DFT results

With rev-vdW-DF2, we obtain for the band of the symmetric C-H stretch of CH3 bonded to N (5 modes per cell) at the reacting site after the step Zr-O-H* + Hf(NMe2)4 → Zr-O-Hf(NMe2)3* + HNMe2 (earlier: ZrCl4 binds at O-H and loses Cl as HCl, then H2O replaces the grafted group's Cl with OH, releasing HCl (three times)) on α-cristobalite SiO2(101) surface with 4.9 single silanol groups per nm² (1.6 nm² per periodic cell) (remark: such values missed their lab check in r2SCAN+rVV10; the product may have lower forms) an intensity-weighted band centre (harmonic) of 2858 cm-1.